Within r2SCAN meta-GGA, a neutral aluminum vacancy in Al₄SrY (space group F4̄3m) (24-atom cell) is found to have a density of electronic states g(E) within roughly 0.4 eV on either side of the Fermi level of 0.511 states/eV per atom. FrK₂NbO₄ (space group I4̄2m) was studied in HSE06 hybrid DFT, where its formation energy from the elements equals -2.22 eV per atom. An antimony-on-tantalum substitution (next to 3 S and 3 Se) in Mo₂S₅Se₃Ta₂ (space group P3m1) (1 in 6) was studied in rVV10, where its density of electronic states g(E) within roughly 0.4 eV on either side of the Fermi level equals 0.347 states/eV per atom. Within HSE06 hybrid DFT, a neutral hydrogen interstitial defect in CdCsN₃O₆ (space group R3) (33-atom cell, from the pure elements) is found to have an E_f of 0.66 eV. A tin-on-germanium substitution (site 1 of 3) in GeSi (space group P6̄m2) (1 in 24) was studied in N12 (remark: doubtful: it includes the strain energy of another functional's geometry), where its ΔE_sub equals 0.50 eV. Within HSE06 hybrid DFT, MoPt₃ (space group P6₃/mmc) is found to have an atomic volume of 15.0 Å3/atom. Within BLYP, the (110) surface of Hf5Mn4Ga (space group P4/mmm) (8.9 Å film) (remark: doubtful: the cells may differ in a second way, such as a distortion that only some of them made, so their differences needn't come from the stated change) is found to have a WF of 3.32 eV. The (010) surface of BrO₂SrTl (space group P2₁/m) (8.7 Å film) was studied in HSE06 hybrid DFT, where its calculated electronic band gap equals 3.51 eV. CdHgMg₂Se₄ (space group Cm) was studied in r2SCAN meta-GGA, where its atomic volume equals 27.7 Å3/atom. Within r2SCAN+SOC, a neutral Al-on-Ru antisite in RuPtZnAl (space group F-43m) (32-atom cell, from the pure elements) is found to have an E_f of 0.48 eV. Ge₂Se₅Sn₆Te₃ (space group I4/mmm) was studied in DFT (PBEsol), where its atomic volume equals 26.7 Å3/atom. An arsenic-on-nitrogen substitution in molybdenum mononitride (space group P3m1) (1 in 18) was studied in vdW-DF3-opt2, where its density of electronic states g(E) within roughly 0.4 eV on either side of the Fermi level equals 0.534 states/eV per atom.